1. C-type Y₂O₃, Hᵢ center, charge 0, spin 1/2, about C3 symmetry, nucleus: Y with 6 O at 2.26 to 2.33 Å and 1 H at 2.44 Å, 2.44 Å from the atom with the most spin, mean of 4 alike: DD-PBE0 on HSE06 geometries (remark: this charge is never the stable one; the isotropic part lacks core polarization) A_iso(⁸⁹Y) 7.98 MHz, axial component b of the ⁸⁹Y hyperfine tensor (where A∥ = a + 2b) -0.32 MHz